Computed values

We ran ωB97M-V//PBE0-D3(BJ) on the gas-phase reaction Mg(OiPr)2 + H2O → Mg(OH)(OiPr) + iPrOH (remark: not checked against measurements) and found that its reaction enthalpy at 298 K is 0.2 kJ/mol, its Gibbs energy of reaction at 298 K and 1 bar is -10 kJ/mol, its Gibbs energy of reaction at 500 K and 1 bar is -19 kJ/mol and its Gibbs energy of reaction at 700 K and 1 bar is -29 kJ/mol.
We ran PBE0-D3(BJ)//ωB97X-D3(BJ) on the gas-phase oxidative addition RhCl(PF3)2 + NH3 → RhH(NH2)Cl(PF3)2 (remark: the same calculation in ωB97M-V missed its lab check on transition metals' reaction enthalpies) and found that its reaction enthalpy at 298 K is 16.8 kJ/mol.
We ran PW6B95-D3(BJ)//ωB97X-D3(BJ) on the gas-phase proton-transfer reaction RuOF₄ + HCl → RuOClF₃ + HF (remark: the same calculation in ωB97M-V missed its lab check on transition metals' reaction enthalpies) and found that its reaction enthalpy at 298 K is -42.6 kJ/mol.
When the gas-phase reaction of CuI with CH₃ to give atomic copper and CH₃I is calculated with r2SCAN-D4//ωB97X-D3(BJ) (remark: the same calculation in ωB97M-V missed its lab check on transition metals' reaction enthalpies), the reaction enthalpy at 298 K is 52.7 kJ/mol.
We ran PW6B95-D3(BJ)//ωB97X-D3(BJ) on the gas-phase reaction HfCp2Cl2 + SiH3OH → Hf(OSiH3)CpCl2 + CpH (second reactant: a molecular model of a lone silanol, in its smallest model; surface modeled: silica) (remark: not checked against measurements) and found that its reaction enthalpy at 298 K is -4.7 kJ/mol.
We ran r2SCAN-D4//PBE0-D3(BJ) on the gas-phase reaction Rh(acac)(chd) + NH3 → Rh(NH2)(chd) + Hacac (acac: acetylacetonato, chd: 1,3-cyclohexadiene) (remark: not checked against measurements) and found that its reaction enthalpy at 298 K is 132.3 kJ/mol.
We ran PBE0-D3(BJ)//ωB97X-D3(BJ) on the gas-phase reaction Al(CH3CH(CH3)O)(CH3)2 + HOSiH2OSiH2OH → Al(OSiH2OSiH2OH)(CH3CH(CH3)O)(CH3) + CH4 (second reactant: a molecular model of a pair of neighbouring silanols; surface modeled: silica) (remark: not checked against measurements; the new group bends back onto the metal, which a surface may not allow) and found that its reaction enthalpy at 298 K is -227.4 kJ/mol.
We ran ωB97M(2)//PBE0-D3(BJ) on the gas-phase reaction CH3CHCHN(CH3)CH3 → CH3N(CH3)CHCHCH2 + H (remark: not checked against measurements) and found that its reaction enthalpy at 298 K is 356.1 kJ/mol.
We ran PBE0-D3(BJ)//ωB97X-D3(BJ) on the gas-phase proton-transfer reaction IrF₆ + CH₃OH → Ir(CH₃O)F₅ + HF (remark: the same calculation in ωB97M-V missed its lab check on transition metals' reaction enthalpies; strong spin-orbit coupling is left out) and found that its reaction enthalpy at 298 K is -65.5 kJ/mol.
When the gas-phase reaction AlMe2(OiPr) + HF → AlMe2F + iPrOH is calculated with ωB97M-V//PBE0-D3(BJ) in PySCF (remark: not checked against measurements), the reaction enthalpy at 298 K is -51.0 kJ/mol.
When the homogeneous gas reaction MoOCl₄ + HCl → Mo(OH)Cl₅ (addition route) is calculated with PBE0-D3(BJ)//ωB97X-D3(BJ) (remark: not checked against measurements), the reaction enthalpy at 298 K is 69.5 kJ/mol.
When the gas-phase reaction SiH3(NsBu2) → SiH(NsBu2) + H2 is calculated with CCSD(T)//PBE0-D3(BJ), the reaction enthalpy at 298 K is 143.8 kJ/mol.
When the bimolecular gas-phase exchange HfF₄ + Zn(C₂H₅)₂ → Hf(C₂H₅)F₃ + Zn(C₂H₅)F is calculated with PW6B95-D3(BJ)//ωB97X-D3(BJ) (remark: not checked against measurements), the reaction enthalpy at 298 K is 95.9 kJ/mol.
When the gas-phase reaction Al(CH3CH(CH2)CH3)3 → AlH(CH3CH(CH2)CH3)2 + CH3C(CH2)CH3 is calculated with PBE0-D3(BJ) (remark: the same calculation in ωB97M-V missed its lab check), the reaction enthalpy at 298 K is 115.3 kJ/mol and the reaction entropy at 298 K and 1 bar is 184 J/(mol K).
When the gas-phase addition MoO2I2 + SiH2Cl2 → MoO(SiH2ClO)ClI2 is calculated with ωB97M-V//ωB97X-D3(BJ) (remark: not checked against measurements), the reaction enthalpy at 298 K is -15.4 kJ/mol, the Gibbs energy of reaction at 100 °C and 1 bar is 49.0 kJ/mol, the Gibbs energy of reaction at 200 °C and 1 bar is 67.5 kJ/mol, the Gibbs energy of reaction at 300 °C and 1 bar is 85.9 kJ/mol and the Gibbs energy of reaction at 400 °C and 1 bar is 104.3 kJ/mol.
When the gas-phase reaction Ru(chd)(CO)2 + Si(CH3)(OSiH3)3 → Ru(Si(OSiH3)3)(CH3)(chd)(CO)2 (second reactant: a molecular model of a methyl; surface modeled: a low-k organosilicate; chd: 1,3-cyclohexadiene) is calculated with r2SCAN-D4//ωB97X-D3(BJ) (remark: not checked against measurements), the reaction enthalpy at 298 K is -1.5 kJ/mol.